Calculations on Hf2O9Pb3Ti (P3m1) with DFT-PBE (remark: doubtful: it includes the strain energy of another functional's geometry) yield a formation energy from the elements of -2.40 eV atom⁻¹.

Calculations on BiPdPtSb (P3m1) with MACE-MPA-0 (machine-learned potential) yield a formation energy from the elements of -0.39 eV atom⁻¹.

Calculations on NbSi8Ti4Zr3 (Pmm2) with PET-OMat-S (machine-learned potential) yield a formation energy from the elements of -0.50 eV atom⁻¹.

With DFT-PBEsol, we obtain for HfCd (P4/nmm) a formation energy from the elements of -0.11 eV atom⁻¹.